Computed values

GGA-PBEsol gives Sr2TaNO3 in No. 63 (-1.2% biaxial strain in the (010) plane) an energy relative to the unstrained structure of 3.488 meV/atom and a mean in-plane stress (negative in compression) of -3.242 GPa.
r²SCAN gives Ru2CoAl3 in No. 123 (remark: without LO-TO splitting) a highest Γ-point phonon frequency of 389 cm^-1.
HSE predicts that W8Al3C in No. 89 (remark: without LO-TO splitting) has a highest Γ-point phonon frequency of 583 cm^-1.
GGA-PBEsol gives Li2CaI4 in No. 12 a harmonic mean of the directional hole effective masses of 0.743 m_e, an isotropic shear modulus μ (Hill approximation) of 5.17 GPa, an aggregate Young's modulus Y (VRH) of 13.60 GPa, a ν_VRH of 0.316 and a longitudinal acoustic velocity (polycrystalline average) of 2.254 km/s.
HSE gives HfNb2Pt in No. 131 (on the lattice of TiNb2Pt) a DOS within ~0.2 eV of EF of 0.440 states/eV per atom.
r²SCAN gives MgCdSi2P4 in No. 82 (+2.4% biaxial strain in the (001) plane) a minimum optical phonon frequency ω_min at the Γ point (imaginary modes negative) of 92.96 cm^-1.
HSEsol predicts that Ta2MoLi in No. 123 has a computed energy band gap of 0.00 eV.
r²SCAN predicts that CsLaSe2O8 in No. 164 has a direction-averaged optical dielectric constant of 2.479, a zero-frequency electronic refractive index (directional average) of 1.575 and a birefringence n∥ − n⊥ relative to the optic axis of -0.022.
PET-OMAD-S (machine-learned potential) gives Ta3Mo5 in No. 115 a minimum optical phonon frequency ω_min at the Γ point (imaginary modes negative) of 117.1 cm^-1.
r²SCAN predicts that ScIn3O6 in No. 31 has an electron effective mass m* of 0.24 m_e.
DFT-LDA gives BaSr5O2S4 in No. 8 (remark: doubtful: it includes the strain energy of another functional's geometry) an energy relative to the composition-weighted average of Ba3OS2 and Sr3OS2 in their P-3m1 forms of 2.423 meV/atom.
HSE predicts that SrRuO4F in No. 12 has a magnetic moment of 0.14 Bohr magnetons per atom.